According to DFT-PBE, tetragonal ordered In0.25Ga0.25Al0.5N [No. 82] has a cell volume per atom of 12.1 A^3/atom.
According to DFT-PBEsol, hexagonal MnZnO2 [No. 187] (remark: not the ground state) has a cell volume per atom of 12.0 A^3/atom.
At the DFT-PBE level, trigonal Sc2CS [No. 156] shows a cell volume per atom of 20.0 A^3/atom.
According to DFT-PBE, monoclinic ordered Sn0.25Ge0.75Se0.25S0.25Te0.5 [No. 6] has a cell volume per atom of 26.8 A^3/atom.